Formula; Space group; Case; Method; Result
LiFeVO4; Cmcm; -; r²SCAN; calculated band-gap energy 0.00 eV
AlInSe2; P1; -; r2SCAN+D3(BJ); "ρ 4.719 g/cm3; mean nearest-neighbor separation 2.485 Å; average distance d_avg from In to the 4 nearest atoms 2.706 Å; average distance d_avg from Al to the 4 nearest atoms 2.496 Å"
In3NPAs; P3m1; neutral P antisite on the N site (P_{N}), supercell of 24 atoms; r²SCAN; "mean outward NN displacement Δr around the defect 0.242 Å; maximum host-atom displacement Δr_max 0.276 Å"
orthorhombic SrHfO3; Pnma; neutral Sr vacancy (V_{Sr}), 40-atom supercell, referenced to the pure elements; GGA-PBEsol; E_f 9.07 eV